silicon tetrafluoride (#139) (at 2 GPa) was studied in HSE06@PBE, where its calculated band gap equals 9.08 eV.

Within rVV10, Si₇C₉ (#25) is found to have a calculated band gap of 0.00 eV.

Within LDA, iridium oxide (#136) (+1% biaxial strain parallel to (110)) is found to have a calculated band gap of 0.00 eV. Experimentally, unstrained IrO2 (rutile, P42/mnm) has a band gap of 0 eV (metallic, no gap).

Within WC, cubic Laves phase Cr₂Nb (+1% biaxial strain parallel to (001)) is found to have a calculated band gap of 0.00 eV.

Within PBEsol, InSc₂N₃ (#123) is found to have a calculated band gap of 0.20 eV.

Within HSE06, ZrSnSr₂O₆ (#123) is found to have a calculated band gap of 3.96 eV.

Within HSE06@PBE, Hf₂GeSiO₈ (#12) is found to have a calculated band gap of 3.56 eV.

Within PBE0@PBE, ZnBeO₂ (#156) is found to have a calculated band gap of 4.69 eV.

1T-hafnium disulfide (#164) (-1% [1-100] uniaxial strain) was studied in GW (G0W0 from PBEsol), where its calculated band gap equals 1.63 eV. As measured, HfS2 (P-3m1) has a band gap of 1.96 eV (n-type).

cristobalite-like germanium diselenide (#122) (-2.4% uniaxial deformation along [100], cell otherwise fixed) was studied in HSE06, where its calculated band gap equals 2.03 eV. Measurements on unstrained GeSe2 (amorphous) find an optical gap of 2.2 eV (optical absorption).

GaIn₂PAs₂ (#8) was studied in HSE06@PBE, where its calculated band gap equals 0.82 eV.

Within PBEsol+D3, a freestanding sheet of gallium selenide (biaxial strain ε∥ = +2.25%) is found to have a calculated band gap of 1.65 eV.

A sheet of GaTe (+1.2% biaxial strain in its plane) was studied in HSE06@PBE, where its calculated band gap equals 2.09 eV.

Within PBEsol, Ni3Cu3Sn2 (R-3m) (at 20 GPa) is found to have a calculated band gap of 0.00 eV.

Sn₄S₅Se₂Te (#8) (+0.75% biaxial strain parallel to (001)) was studied in PBEsol, where its calculated band gap equals 0.00 eV.

ZrHf₂S₆ (#12) (-1% biaxial strain parallel to (001)) was studied in HSE06@PBE, where its calculated band gap equals 1.60 eV.